Mn2CuAuIn8 [P422]; PET-OMat-S (machine-learned potential) (remark: not the ground state); isotropic aggregate V_S 1.460 km s⁻¹; θ_D from elastic constants 178.6 K
LaPd2Si2 [I4/mmm], +1.5% biaxial strain in the (001) plane; DFT-LDA; mean density of states in a window of roughly ±0.4 eV centred on E_F 0.506 states/eV per atom